Calculated properties

GaP [F-43m, no. 216], extrinsic stacking fault (ESF) on (111), repeated every 50 Å by TASK on r2SCAN geometries (remark: not checked against measurements) => calculated band gap reduction 0.021 eV, VBM shift relative to the perfect crystal 0.017 eV, conduction band offset relative to the perfect crystal (positive upward) -0.004 eV
SiC [P63mc], stacking fault (3,3) on (0001), 4H polytype, Zhdanov numbers counted towards the Si face, repeated every 55 Å by TASK on r2SCAN geometries (remark: not checked against measurements) => calculated band gap reduction 0.267 eV, VBM shift relative to the perfect crystal 0.017 eV, conduction band offset relative to the perfect crystal (positive upward) -0.250 eV
BN [F-43m, no. 216], extrinsic stacking fault (ESF) on (111), repeated every 52 Å by TASK on r2SCAN geometries (remark: not checked against measurements; a shift away from the gap comes only from the repetition) => calculated band gap reduction -0.001 eV, VBM shift relative to the perfect crystal 0.034 eV, conduction band offset relative to the perfect crystal (positive upward) 0.034 eV
Ge [Fd-3m, no. 227], 3-layer microtwin on (111), both faces together, repeated every 59 Å by HSE06 on r2SCAN geometries (remark: not checked against measurements) => calculated band gap reduction 0.087 eV, VBM shift relative to the perfect crystal 0.025 eV, conduction band offset relative to the perfect crystal (positive upward) -0.062 eV, calculated E_g without the fault 0.753 eV
AsGa [F-43m, no. 216], coherent twin boundary with (111) as the twin plane, a rotation twin, under 3% tensile strain along the plane's normal, counting the work against that constant stress, repeated every 34 Å by TASK on r2SCAN geometries (remark: not checked against measurements; a shift away from the gap comes only from the repetition) => calculated band gap reduction 0.003 eV, VBM shift relative to the perfect crystal 0.009 eV, conduction band offset relative to the perfect crystal (positive upward) 0.006 eV
SZn [F-43m, no. 216], coherent twin boundary with (111) as the twin plane, a rotation twin, under 3% tensile strain along the plane's normal, counting the work against that constant stress, repeated every 36 Å by TASK on r2SCAN geometries (remark: not checked against measurements; a shift away from the gap comes only from the repetition) => calculated band gap reduction -0.005 eV, VBM shift relative to the perfect crystal 0.002 eV, conduction band offset relative to the perfect crystal (positive upward) 0.007 eV
GaSb [F-43m, no. 216], hexagonal stacking band of 4 layers on (111), both faces together, repeated every 57 Å by TASK on r2SCAN geometries (remark: not checked against measurements; a shift away from the gap comes only from the repetition) => calculated band gap reduction 0.029 eV, VBM shift relative to the perfect crystal 0.044 eV, conduction band offset relative to the perfect crystal (positive upward) 0.016 eV
CdS [F-43m, no. 216], shifted (110) APB, after sliding sideways from the ideal structure, repeated every 30 Å by HSE06 on r2SCAN geometries (remark: not checked against measurements; a shift away from the gap comes only from the repetition) => calculated band gap reduction 0.065 eV, VBM shift relative to the perfect crystal 0.113 eV, conduction band offset relative to the perfect crystal (positive upward) 0.048 eV
AlAs [F-43m, no. 216], (111) ISF, repeated every 46 Å by HSE06 on r2SCAN geometries (remark: a shift away from the gap comes only from the repetition) => calculated band gap reduction -0.006 eV, VBM shift relative to the perfect crystal 0.027 eV, conduction band offset relative to the perfect crystal (positive upward) 0.034 eV
AlN [P63mc, no. 186], IDB* configuration of the (10-10) inversion domain boundary, under 3% tensile strain along the plane's normal, counting the work against that constant stress, repeated every 30 Å by HSE06 on r2SCAN geometries (remark: not checked against measurements) => calculated band gap reduction 0.061 eV, VBM shift relative to the perfect crystal 0.049 eV, conduction band offset relative to the perfect crystal (positive upward) -0.013 eV, calculated E_g without the fault 5.234 eV
GaN [P63mc, no. 186], deformation-type intrinsic stacking fault (I2) on (0001), under 3% tensile strain along the plane's normal, counting the work against that constant stress, repeated every 48 Å by HSE06 on r2SCAN geometries (remark: not checked against measurements) => calculated band gap reduction 0.047 eV, VBM shift relative to the perfect crystal 0.022 eV, conduction band offset relative to the perfect crystal (positive upward) -0.025 eV, calculated E_g without the fault 2.864 eV
InAs [P63mc], inclusion of four cubically stacked layers on (0001), both faces together, repeated every 57 Å by r²SCAN (remark: not checked against measurements; a shift away from the gap comes only from the repetition) => calculated band gap reduction 0.018 eV, VBM shift relative to the perfect crystal -0.006 eV, conduction band offset relative to the perfect crystal (positive upward) -0.025 eV
AsB [F-43m, no. 216], coherent twin boundary with (111) as the twin plane, a rotation twin, repeated every 36 Å by r²SCAN (remark: not checked against measurements; a shift away from the gap comes only from the repetition) => calculated band gap reduction -0.024 eV, VBM shift relative to the perfect crystal 0.021 eV, conduction band offset relative to the perfect crystal (positive upward) 0.045 eV
BeO [P63mc, no. 186], IDB* configuration of the (10-10) inversion domain boundary, under 2% tensile biaxial strain in the plane, repeated every 30 Å by HSE06 on r2SCAN geometries (remark: not checked against measurements; a shift away from the gap comes only from the repetition) => calculated band gap reduction -0.003 eV, VBM shift relative to the perfect crystal -0.004 eV, conduction band offset relative to the perfect crystal (positive upward) -0.001 eV
C [Fd-3m], intrinsic stacking fault on (111), under 3% tensile strain along the plane's normal, counting the work against that constant stress, repeated every 49 Å by r²SCAN (remark: not checked against measurements; a shift away from the gap comes only from the repetition) => calculated band gap reduction 0.003 eV, VBM shift relative to the perfect crystal 0.037 eV, conduction band offset relative to the perfect crystal (positive upward) 0.035 eV
AlSb [F-43m, no. 216], (111) ISF, under 2% tensile biaxial strain in the plane, repeated every 49 Å by r²SCAN (remark: not checked against measurements; a shift away from the gap comes only from the repetition) => calculated band gap reduction 0.108 eV, VBM shift relative to the perfect crystal -0.005 eV, conduction band offset relative to the perfect crystal (positive upward) -0.112 eV
InN [P63mc, no. 186], cubic stacking inclusion, four layers thick, on (0001), both faces together, repeated every 57 Å by HSE06 on r2SCAN geometries (remark: not checked against measurements) => calculated band gap reduction 0.174 eV, VBM shift relative to the perfect crystal 0.108 eV, conduction band offset relative to the perfect crystal (positive upward) -0.066 eV, calculated E_g without the fault 0.679 eV
InP [F-43m, no. 216], extrinsic stacking fault (ESF) on (111), repeated every 55 Å by HSE06 on r2SCAN geometries (remark: a shift away from the gap comes only from the repetition) => calculated band gap reduction -0.005 eV, VBM shift relative to the perfect crystal 0.008 eV, conduction band offset relative to the perfect crystal (positive upward) 0.012 eV
OZn [P63mc, no. 186], (0001) I1 intrinsic stacking fault, under 3% tensile strain along the plane's normal, counting the work against that constant stress, repeated every 51 Å by HSE06 on r2SCAN geometries (remark: not checked against measurements) => calculated band gap reduction 0.016 eV, VBM shift relative to the perfect crystal 0.008 eV, conduction band offset relative to the perfect crystal (positive upward) -0.008 eV, calculated E_g without the fault 2.428 eV
Si [Fd-3m, no. 227], (111) ISF, repeated every 44 Å by r²SCAN (remark: not checked against measurements; a shift away from the gap comes only from the repetition) => calculated band gap reduction 0.038 eV, VBM shift relative to the perfect crystal 0.066 eV, conduction band offset relative to the perfect crystal (positive upward) 0.028 eV
BP [F-43m], shifted antiphase boundary on (110), repeated every 30 Å by HSE06 on r2SCAN geometries (remark: not checked against measurements) => calculated band gap reduction 0.168 eV, VBM shift relative to the perfect crystal 0.149 eV, conduction band offset relative to the perfect crystal (positive upward) -0.019 eV, calculated E_g without the fault 1.960 eV
InSb [F-43m, no. 216], (110) antiphase boundary, after sliding sideways from the ideal structure, under 3% compressive strain along the plane's normal, counting the work against that constant stress, repeated every 30 Å by HSE06 on r2SCAN geometries (remark: not checked against measurements; the cell has little or no gap; a shift away from the gap comes only from the repetition) => calculated band gap reduction 0.176 eV, VBM shift relative to the perfect crystal 0.183 eV, conduction band offset relative to the perfect crystal (positive upward) 0.007 eV
TeZn [F-43m, no. 216], coherent twin boundary with (111) as the twin plane, a rotation twin, under 2% compressive biaxial strain in the plane, repeated every 36 Å by TASK on r2SCAN geometries (remark: not checked against measurements; a shift away from the gap comes only from the repetition) => calculated band gap reduction 0.000 eV, VBM shift relative to the perfect crystal 0.004 eV, conduction band offset relative to the perfect crystal (positive upward) 0.005 eV
CdSe [F-43m, no. 216], hexagonal stacking band of 4 layers on (111), both faces together, repeated every 57 Å by TASK on r2SCAN geometries (remark: not checked against measurements; a shift away from the gap comes only from the repetition) => calculated band gap reduction 0.004 eV, VBM shift relative to the perfect crystal 0.018 eV, conduction band offset relative to the perfect crystal (positive upward) 0.014 eV